First-principles data

orthorhombic CsSmZnTe3 in Cmcm, no. 63
functional: r²SCAN+rVV10
rms displacement at 298 K (Zn, a): 0.134 Å
rms displacement at 298 K (Zn, b): 0.150 Å
rms displacement at 298 K (Zn, c): 0.121 Å
rms displacement at 298 K (Te, a): 0.112 Å
rms displacement at 298 K (Te, b): 0.125 Å
rms displacement at 298 K (Te, c): 0.117 Å

tetragonal LaYV2O8 in I-4m2, no. 119
functional: r2SCAN meta-GGA
rms displacement at 298 K (O, c): 0.090 Å
rms displacement at 298 K (O, perpendicular to c): 0.108 Å

tetragonal NiCoCrO4 in P4122, no. 91
functional: r²SCAN+U
rms displacement at 298 K (O, c): 0.070 Å
rms displacement at 298 K (O, perpendicular to c): 0.071 Å

trigonal Cd3PCl3 in P-3m1, no. 164
functional: r²SCAN+rVV10
rms displacement at 298 K (Cd, c): 0.147 Å
rms displacement at 298 K (Cd, perpendicular to c): 0.162 Å
rms displacement at 298 K (P, c): 0.111 Å
rms displacement at 298 K (P, perpendicular to c): 0.119 Å
rms displacement at 298 K (Cl, c): 0.135 Å
rms displacement at 298 K (Cl, perpendicular to c): 0.145 Å

Ba7In(BO3)6 in R-3
functional: r2SCAN meta-GGA
rms displacement at 298 K (Ba, c): 0.096 Å
rms displacement at 298 K (Ba, perpendicular to c): 0.106 Å
rms displacement at 298 K (In, c): 0.079 Å
rms displacement at 298 K (In, perpendicular to c): 0.082 Å
rms displacement at 298 K (B, c): 0.088 Å
rms displacement at 298 K (B, perpendicular to c): 0.094 Å

LaAu3(CN)6·3H2O in P63/mcm
functional: r²SCAN+rVV10
rms displacement at 298 K (O, c): 0.131 Å
rms displacement at 298 K (O, perpendicular to c): 0.240 Å
rms displacement at 298 K (N, c): 0.118 Å
rms displacement at 298 K (N, perpendicular to c): 0.171 Å
rms displacement at 298 K (H, c): 0.172 Å
rms displacement at 298 K (H, perpendicular to c): 0.260 Å

orthorhombic BaCoOS in Cmcm, no. 63
functional: r2SCAN meta-GGA
rms displacement at 298 K (O, a): 0.124 Å
rms displacement at 298 K (O, b): 0.110 Å
rms displacement at 298 K (O, c): 0.100 Å
rms displacement at 298 K (S, a): 0.081 Å
rms displacement at 298 K (S, b): 0.094 Å
rms displacement at 298 K (S, c): 0.098 Å

C4H8Cl2NpO3 in C2/c
functional: r²SCAN+rVV10
rms displacement at 298 K (C, a): 0.176 Å
rms displacement at 298 K (C, b): 0.155 Å
rms displacement at 298 K (C, c): 0.210 Å
rms displacement at 298 K (O, a): 0.150 Å
rms displacement at 298 K (O, b): 0.172 Å
rms displacement at 298 K (O, c): 0.164 Å

monoclinic Sr2Cu2TeO6Br2 in P21/c, no. 14
functional: r2SCAN meta-GGA
rms displacement at 298 K (Sr, a): 0.108 Å
rms displacement at 298 K (Sr, b): 0.099 Å
rms displacement at 298 K (Sr, c): 0.139 Å
rms displacement at 298 K (Cu, a): 0.107 Å
rms displacement at 298 K (Cu, b): 0.070 Å
rms displacement at 298 K (Cu, c): 0.074 Å

Sr2CuZnO2Se2 in P3m1
functional: r2SCAN meta-GGA
rms displacement at 298 K (Sr, c): 0.119 Å
rms displacement at 298 K (Sr, perpendicular to c): 0.092 Å
rms displacement at 298 K (Cu, c): 0.106 Å
rms displacement at 298 K (Cu, perpendicular to c): 0.118 Å
rms displacement at 298 K (Zn, c): 0.103 Å
rms displacement at 298 K (Zn, perpendicular to c): 0.110 Å

triclinic sodium calcium pyrophosphate in P-1, no. 2
functional: r2SCAN meta-GGA
rms displacement at 298 K (Na, a): 0.127 Å
rms displacement at 298 K (Na, b): 0.150 Å
rms displacement at 298 K (Na, c): 0.140 Å
rms displacement at 298 K (Ca, a): 0.101 Å
rms displacement at 298 K (Ca, b): 0.087 Å
rms displacement at 298 K (Ca, c): 0.089 Å

CaBe(PO4)F in P21/c
functional: r2SCAN meta-GGA
rms displacement at 298 K (F, a): 0.079 Å
rms displacement at 298 K (F, b): 0.109 Å
rms displacement at 298 K (F, c): 0.095 Å

rhombohedral MgFe2PdO6 in R3, no. 146
functional: r²SCAN+U
rms displacement at 298 K (O, c): 0.073 Å
rms displacement at 298 K (O, perpendicular to c): 0.068 Å

Mg2TaN3 in C2/c
functional: r2SCAN meta-GGA
rms displacement at 298 K (Mg, a): 0.068 Å
rms displacement at 298 K (Mg, b): 0.073 Å
rms displacement at 298 K (Mg, c): 0.071 Å
rms displacement at 298 K (Ta, a): 0.058 Å
rms displacement at 298 K (Ta, b): 0.054 Å
rms displacement at 298 K (Ta, c): 0.050 Å

rhombohedral MgAl10O16 in R3m, no. 160
functional: r2SCAN meta-GGA
rms displacement at 298 K (Mg, c): 0.069 Å
rms displacement at 298 K (Mg, perpendicular to c): 0.061 Å
rms displacement at 298 K (Al, c): 0.060 Å
rms displacement at 298 K (Al, perpendicular to c): 0.056 Å
rms displacement at 298 K (O, c): 0.064 Å
rms displacement at 298 K (O, perpendicular to c): 0.061 Å

Rb6H5Cl in C2/m
functional: r²SCAN+rVV10
rms displacement at 298 K (Rb, a): 0.176 Å
rms displacement at 298 K (Rb, b): 0.177 Å
rms displacement at 298 K (Rb, c): 0.177 Å
rms displacement at 298 K (H, a): 0.218 Å
rms displacement at 298 K (H, b): 0.218 Å
rms displacement at 298 K (H, c): 0.218 Å